Calculated properties

With DFT-r2SCAN, we obtain for Ga5ZnSc2 [Pbam, orthorhombic] a states at the Fermi level per eV per atom of its element (Sc 3d) of 0.55, a states at the Fermi level per eV per atom of its element (Zn 3d) of 0.011, a states at the Fermi level per eV per atom of its element (Ga 4s) of 0.047 and a states at the Fermi level per eV per atom of its element (Ga 4p) of 0.19.
Calculations on Cm3P2S [Immm, orthorhombic] with DFT-r2SCAN yield a states at the Fermi level per eV per atom of its element (Cm 6d) of 0.36, a states at the Fermi level per eV per atom of its element (Cm 5f) of 0.093, a states at the Fermi level per eV per atom of its element (P 3p) of 0.065 and a states at the Fermi level per eV per atom of its element (S 3p) of 0.039.
Calculations on Sn3PtSr3 [C2/m, monoclinic] with DFT-r2SCAN yield a states at the Fermi level per eV per atom of its element (Sr 4d) of 0.27, a states at the Fermi level per eV per atom of its element (Pt 5d) of 0.27, a states at the Fermi level per eV per atom of its element (Sn 5s) of 0.022 and a states at the Fermi level per eV per atom of its element (Sn 5p) of 0.34.
Calculations on Ti2InC [P63/mmc] with DFT-r2SCAN yield a states at the Fermi level per eV per atom of its element (Ti 3d) of 0.47, a states at the Fermi level per eV per atom of its element (In 5s) of 0.030, a states at the Fermi level per eV per atom of its element (In 5p) of 0.094 and a states at the Fermi level per eV per atom of its element (C 2p) of 0.019.
Calculations on Be26CeLa [F432, cubic] with DFT-r2SCAN yield a states at the Fermi level per eV per atom of its element (La 5d) of 0.60, a states at the Fermi level per eV per atom of its element (La 4f) of 0.043, a states at the Fermi level per eV per atom of its element (Ce 5d) of 0.64 and a states at the Fermi level per eV per atom of its element (Ce 4f) of 2.43.
With DFT-r2SCAN, we obtain for Zn3Pd2Ba3 [Cmcm, orthorhombic] a states at the Fermi level per eV per atom of its element (Ba 5d) of 0.85, a states at the Fermi level per eV per atom of its element (Pd 4d) of 0.10 and a states at the Fermi level per eV per atom of its element (Zn 3d) of 0.006.
With DFT-r2SCAN, we obtain for GaAgY3 [Cmcm, orthorhombic] a states at the Fermi level per eV per atom of its element (Y 4d) of 0.80, a states at the Fermi level per eV per atom of its element (Ag 4d) of 0.087, a states at the Fermi level per eV per atom of its element (Ga 4s) of 0.023 and a states at the Fermi level per eV per atom of its element (Ga 4p) of 0.30.
With DFT-r2SCAN, we obtain for ZrFe4Ge6 [I-42m] a states at the Fermi level per eV per atom of its element (Zr 4d) of 0.064, a states at the Fermi level per eV per atom of its element (Fe 3d) of 0.12, a states at the Fermi level per eV per atom of its element (Ge 4s) of 0.001 and a states at the Fermi level per eV per atom of its element (Ge 4p) of 0.017.
Calculations on Mn2TiAs4 [C2/m, monoclinic] with DFT-r2SCAN yield a states at the Fermi level per eV per atom of its element (Ti 3d) of 1.01, a states at the Fermi level per eV per atom of its element (Mn 3d) of 0.39, a states at the Fermi level per eV per atom of its element (As 4s) of 0.022 and a states at the Fermi level per eV per atom of its element (As 4p) of 0.23.
With DFT-r2SCAN, we obtain for Pt2Pd5Mn2 [P-1, triclinic] a states at the Fermi level per eV per atom of its element (Mn 3d) of 0.20, a states at the Fermi level per eV per atom of its element (Pd 4d) of 0.85 and a states at the Fermi level per eV per atom of its element (Pt 5d) of 0.87.
With DFT-r2SCAN, we obtain for Co8La3SrP8 [P4/mmm, tetragonal] a states at the Fermi level per eV per atom of its element (Sr 4d) of 0.33, a states at the Fermi level per eV per atom of its element (La 5d) of 0.58, a states at the Fermi level per eV per atom of its element (La 4f) of 0.11, a states at the Fermi level per eV per atom of its element (Co 3d) of 0.64 and a states at the Fermi level per eV per atom of its element (P 3p) of 0.30.
With DFT-r2SCAN, we obtain for Ga2RhLaSi [Imm2, orthorhombic] a states at the Fermi level per eV per atom of its element (La 5d) of 0.63, a states at the Fermi level per eV per atom of its element (La 4f) of 0.071, a states at the Fermi level per eV per atom of its element (Rh 4d) of 0.58, a states at the Fermi level per eV per atom of its element (Ga 4s) of 0.028, a states at the Fermi level per eV per atom of its element (Ga 4p) of 0.21 and a states at the Fermi level per eV per atom of its element (Si 3p) of 0.23.
With DFT-r2SCAN, we obtain for PdRh6Mo5 [Immm, orthorhombic] a states at the Fermi level per eV per atom of its element (Mo 4d) of 0.69, a states at the Fermi level per eV per atom of its element (Rh 4d) of 0.43 and a states at the Fermi level per eV per atom of its element (Pd 4d) of 0.44.
With DFT-r2SCAN, we obtain for Mg2Pd4Pt3 [C2/m] a states at the Fermi level per eV per atom of its element (Pd 4d) of 0.87 and a states at the Fermi level per eV per atom of its element (Pt 5d) of 1.07.
With DFT-r2SCAN, we obtain for VAuGa [P4/nmm] a states at the Fermi level per eV per atom of its element (V 3d) of 1.19, a states at the Fermi level per eV per atom of its element (Au 5d) of 0.087, a states at the Fermi level per eV per atom of its element (Ga 4s) of 0.034 and a states at the Fermi level per eV per atom of its element (Ga 4p) of 0.23.
With DFT-r2SCAN, we obtain for Al3Pd4Ge [R3, rhombohedral] a states at the Fermi level per eV per atom of its element (Pd 4d) of 0.13, a states at the Fermi level per eV per atom of its element (Al 3p) of 0.19, a states at the Fermi level per eV per atom of its element (Ge 4s) of 0.060 and a states at the Fermi level per eV per atom of its element (Ge 4p) of 0.18.
With DFT-r2SCAN, we obtain for InAgAu2 [I-4m2, tetragonal] a states at the Fermi level per eV per atom of its element (Au 5d) of 0.068, a states at the Fermi level per eV per atom of its element (Ag 4d) of 0.049, a states at the Fermi level per eV per atom of its element (In 5s) of 0.13 and a states at the Fermi level per eV per atom of its element (In 5p) of 0.40.
With DFT-r2SCAN, we obtain for CrW5 [Cmmm, orthorhombic] a states at the Fermi level per eV per atom of its element (W 5d) of 0.31 and a states at the Fermi level per eV per atom of its element (Cr 3d) of 0.76.
With DFT-r2SCAN, we obtain for V2PdPt [Cmmm] a states at the Fermi level per eV per atom of its element (V 3d) of 1.28, a states at the Fermi level per eV per atom of its element (Pd 4d) of 0.43 and a states at the Fermi level per eV per atom of its element (Pt 5d) of 0.39.
With DFT-r2SCAN, we obtain for Gd2Au5Al10Si2 [I4/mmm] a states at the Fermi level per eV per atom of its element (Gd 5d) of 0.52, a states at the Fermi level per eV per atom of its element (Gd 4f) of 0.069, a states at the Fermi level per eV per atom of its element (Au 5d) of 0.040, a states at the Fermi level per eV per atom of its element (Al 3p) of 0.19 and a states at the Fermi level per eV per atom of its element (Si 3p) of 0.16.
Calculations on PtPdNiFe [I-4m2, tetragonal] with DFT-r2SCAN yield a states at the Fermi level per eV per atom of its element (Fe 3d) of 0.50, a states at the Fermi level per eV per atom of its element (Ni 3d) of 1.95, a states at the Fermi level per eV per atom of its element (Pd 4d) of 0.42 and a states at the Fermi level per eV per atom of its element (Pt 5d) of 0.43.
With DFT-r2SCAN, we obtain for Ga5InSr3Ba2 [P-6m2, hexagonal] a states at the Fermi level per eV per atom of its element (Ba 5d) of 0.60, a states at the Fermi level per eV per atom of its element (Sr 4d) of 0.51, a states at the Fermi level per eV per atom of its element (In 5s) of 0.010, a states at the Fermi level per eV per atom of its element (In 5p) of 2.13, a states at the Fermi level per eV per atom of its element (Ga 4s) of 0.034 and a states at the Fermi level per eV per atom of its element (Ga 4p) of 0.40.
Calculations on ordered Ba0.625Sr0.375 [Pmm2, orthorhombic] with DFT-r2SCAN yield a states at the Fermi level per eV per atom of its element (Ba 5d) of 0.36 and a states at the Fermi level per eV per atom of its element (Sr 4d) of 0.31.
Calculations on Pd4BBi [C2/c, monoclinic] with DFT-r2SCAN yield a states at the Fermi level per eV per atom of its element (Pd 4d) of 0.20, a states at the Fermi level per eV per atom of its element (B 2p) of 0.23, a states at the Fermi level per eV per atom of its element (Bi 6s) of 0.066 and a states at the Fermi level per eV per atom of its element (Bi 6p) of 0.39.